r2SCAN gives a (310)-oriented surface of Au4Ag (#87) a work function of 4.86 eV.

r2SCAN predicts that the (001) surface of W2Ge3Si (P-4m2) has a work function of 4.65 eV.

r2SCAN predicts that a (130)-oriented surface of FeReW2B3 (#63) has a work function of 4.96 eV.

r2SCAN predicts that a (051)-oriented surface of Sn3Ga5In7Zr5 (#22) has a work function of 4.11 eV.

r2SCAN predicts that the (013) surface of Zr2Sn (Pnma) has a work function of 3.96 eV.

r2SCAN+rVV10 predicts that the (301) surface of PdRuIr2Te8 (P21/m) has a work function of 5.05 eV.

r2SCAN gives a (001)-oriented surface of Au2Ta (#139) a work function of 5.19 eV.

r2SCAN gives a (10-14)-oriented surface of Ta2NaN3 (#194) a work function of 3.67 eV.

r2SCAN gives a (210)-oriented surface of CsCl-type ruthenium monosilicide a work function of 4.72 eV.

r2SCAN predicts that a (100)-oriented surface of MgLi8 (#139) has a work function of 2.96 eV.

r2SCAN gives a (100)-oriented surface of Hf4InS8 (#216) a work function of 3.90 eV.

r2SCAN+rVV10 gives the (10-11) surface of KNbTe2 (P63/mmc) a work function of 3.24 eV.

r2SCAN predicts that the (10-14) surface of Sc2GaTe (P63/mmc) has a work function of 3.82 eV.

r2SCAN predicts that a (110)-oriented surface of ZrC53 (#216) has a work function of 4.40 eV.

r2SCAN predicts that a (100)-oriented surface of PbInPdRhBa (#129) has a work function of 3.48 eV.

r2SCAN predicts that the (012) surface of NiPd2Si3 (Pnma) (no spin) has a work function of 4.68 eV.